Calculated properties

crystal; space group; system; method; density of states within about 0.4 eV of the Fermi energy [states/eV per atom]
NbPd6Cu; P4/mmm; neutral Pd vacancy (next to 4 Nb and 8 Pd), 32-atom cell; HSE03; 0.514
C11b Cr2Al; I4/mmm; Zr substituting for Al, 1 in 9; r2SCAN; 0.721